Calculated properties

When Ag₂Au₄YLa₅ in I4mm, #107 is calculated with HSE06, the density of electronic states g(E) within roughly 0.4 eV on either side of the Fermi level is 0.668 states/eV per atom.
When Al₂Mo₃Ta₃C₄ in P3m1, #156 is calculated with r2SCAN, the density of electronic states g(E) within roughly 0.4 eV on either side of the Fermi level is 0.566 states/eV per atom.
We ran vdW-DF2 on Ga₂InN₂As in Cm, #8 and found that its density of electronic states g(E) within roughly 0.4 eV on either side of the Fermi level is 0.049 states/eV per atom.
We ran PBEsol on Mn₄Ce₄Si₃Ge in I4mm, #107 and found that its density of electronic states g(E) within roughly 0.4 eV on either side of the Fermi level is 2.010 states/eV per atom, its isotropic shear modulus μ (Hill approximation) is 20.84 GPa, its VRH Young's modulus is 58.16 GPa, its maximum phonon frequency at Γ (simulation cell) is 371.5 1/cm, its enthalpy of mixing ΔH_mix from the P4/nmm end members CeMnSi and CeMnGe is 1.052 meV per atom and its Hill-averaged Poisson ratio is 0.395.